Sc5CS4 (space group I4/mmm) by r²SCAN -> states at the Fermi level 0.37 per eV per atom
ScInS2 (space group R-3m) by r²SCAN -> field gradient Vzz (Sc) 0.25 ×10²¹ V/m², field gradient's asymmetry (Sc) 0.00, quadrupole coupling size (Sc) 1.36 MHz, highest NQR line (Sc) 0.291 MHz, field gradient Vzz (In) -3.06 ×10²¹ V/m², field gradient's asymmetry (In) 0.00
ordered Mg0.5Zn0.5Ir (space group C2/m) by r²SCAN -> absorption of a small sphere in water (400 to 700 nm) 13 μm²/μm³, absorption of a small sphere in water (700 to 1350 nm) 5.8 μm²/μm³
Zr2CoPt9 (space group P4/mmm) by r²SCAN (remark: metallic, and in good metals electrons carry most of the heat) -> bulk over shear modulus 2.49, longitudinal sound speed 4.57 km/s, transverse sound speed 2.34 km/s, mean sound speed 2.62 km/s, Debye temperature 311 K, minimum lattice thermal conductivity 0.82 W/(m K)